| Crystal | Method | Remark | Mean coordination of the cations | Mean bond length [Å] | Formation energy [eV/atom] |
|---|---|---|---|---|---|
| amorphous 90Nb$_{2}$O$_{5}$–10Al$_{2}$O$_{3}$ (mol%) | r2SCAN+rVV10 | a learned potential made the glass | 5.42 | 1.935 | -2.86 |
| amorphous Nb87Si13 oxide | r2SCAN+rVV10 | a learned potential made the glass | 5.27 | 1.915 | -2.83 |